r2SCAN+U+rVV10 predicts that Cr3TeBr7 (P3m1) has an exfoliation energy of 14.2 meV/Å², an exfoliation energy of 61 meV/atom and a layer step in vacuum level of 0.09 eV.

r2SCAN with HSE06 band edges gives the sulfur vacancy in MgBe2S3 (magnesium beryllium sulfide) (Cc) (Wyckoff 4a (0.36, 0.23, 0.63), at the chemical potential limit that most favors the defect) (remark: further charges may be stable) a formation energy with Fermi level at valence band top (charge +2) of -2.21 eV, a formation energy with Fermi level at valence band top (charge +1) of -0.02 eV, a formation energy with Fermi level at valence band top (charge 0) of 2.55 eV, a formation energy with Fermi level at valence band top (charge -1) of 6.74 eV and a formation energy with Fermi level at valence band top (charge -2) of 11.05 eV.

r2SCAN with HSE06 band edges gives La2ZnPdO6 (P21/c) a p type limit above valence band of 1.18 eV and a n type limit below conduction band of 0.70 eV.

r2SCAN gives the (0001) face of nordenskiöldine (CaSnB2O6) (outermost layer half a plane of Ca, subsurface BO3) a filled surface states above valence top of 0.52 eV, an empty surface states below conduction bottom of 0.48 eV and a tensile surface stress averaged over directions of -2.1 N/m.

PBE0 gives the complex formed by an interstitial hydrogen atom and the calcium vacancy in alpha-calcium difluoride (remark: the host may rearrange around v_Ca–H_i(+1)) a transition level above valence band (+1/0) of 1.56 eV.

r2SCAN+rVV10 predicts that C15H10CsNO4 (P21) has an exfoliation energy without relaxing the layer of 45.6 meV/Å², a layer spacing in the crystal of 11.19 Å and a shortest contact between layers of 2.15 Å.

r2SCAN+rVV10 gives PaOTeI (R3m) a layer strain when freed of 0.0 %, a layer spacing in the crystal of 7.87 Å and a shortest contact between layers of 4.02 Å.

r2SCAN predicts that a dilute B solute on C's site in Ti2C (Fd-3m) (remark: with a chemical potential of -2.26 eV for the replaced atom) has a heat of solution from its element of -0.88 eV.